Task: estimate the PET-OMat-S (machine-learned potential) result for MgVO3 (#63) (-0.8% biaxial strain parallel to (100)).
Answer: energy relative to the unstrained cell 1.454 meV/atom and mean in-plane stress, positive in tension -2.028 GPa

Q: What does CHGNet 0.3.0 (machine-learned potential) give for NiPt (#166) (+0.75% biaxial strain parallel to (10-10))?
A: The energy relative to the unstrained cell is 0.731 meV/atom and the mean in-plane stress, positive in tension is 1.280 GPa.